Calculated properties

[PBEsol] Ca₂Sc₂Sb₂P in I4/mmm, (100) face, 9.7 Å thick: calculated band gap = 0.00 eV
[HSE06] L12 VPt₃, Y_{V} center, 1/8 substitution: substitution energy E_sub = -0.77 eV
[HSE06] YTiNO₂ in I2₁2₁2₁, As_{N} center, 1/8 substitution (remark: doubtful: it includes the strain energy of another functional's geometry): substitution energy E_sub = 4.61 eV
[PET-OMAD-S (machine-learned potential)] Hf₂Ge in I4/mcm: volume = 18.8 Å^3/atom
[r²SCAN+rVV10] scandium bromide (ScBr₃), free-standing 2D crystal: CBM depth below vacuum = 4.13 eV
[PBEsol] Ta₂WMo₃N₄ in P4mm, O_{N} center (site 2 of 4), 1/16 substitution: average DOS within approximately ±0.4 eV of the Fermi level = 0.323 states/eV per atom
[PBEsol] KScS₂ in R3̄m, (112̄0) face, 3.8 Å thick: surface energy per unit area = 0.44 J/m2
[r2SCAN] Sr₃Pt in P312, K_{Sr} center, 1/18 substitution: substitution energy E_sub = 0.94 eV
[PBEsol] Pu₂Pt in Pnma: unit cell dimension a = 7.297 Å, b-axis lattice constant = 4.107 Å, lattice constant c = 9.225 Å, density = 16.41 g cm⁻³, mean NN distance = 2.901 Å, shortest interatomic distance = 2.889 Å
[SG4] SrCaCu₂As₂ in P3̄m1, (112̄0) face, 8.3 Å thick (remark: doubtful: it includes the strain energy of another functional's geometry): surface energy per unit area = 1.03 J/m2
[r²SCAN+D3(BJ)] TiPtSe4 in C2/m, sheet, 1 layer: ionisation energy = 5.57 eV
[PBEsol] Nb₂S₃ in C2/m: density = 5.447 g cm⁻³, mean NN distance = 2.458 Å, unit cell dimension a = 13.30 Å, b-axis lattice constant = 3.270 Å, lattice constant c = 9.605 Å, β (conventional cell) = 124.6 ° [expt.: Nb2S3 (phase not stated): density 6 g/cm³ (x-ray)]
[PBEsol] Ca₃Sn in P6₃/m, neutral v_{Ca} center, periodic cell with 24 atoms: average DOS within approximately ±0.4 eV of the Fermi level = 0.435 states/eV per atom
[PBEsol] MgIn₂Po₄ in I4̄: calculated occupied-unoccupied gap = 0.172 eV
[r2SCAN] KHfS₂ in R3̄m: average DOS within approximately ±0.4 eV of the Fermi level = 0.361 states/eV per atom
[MACE-MPA-0 (machine-learned potential)] TiAgAl₂ in I4̄m2, neutral v_{Ag} center, 36-atom supercell, referenced to the pure elements: formation energy = 1.30 eV